Computed values

Task: estimate the PBEsol result for the (11-20) surface of HfAgZn (space group P-6m2) (9.0 Å film).
Answer: work function 4.59 eV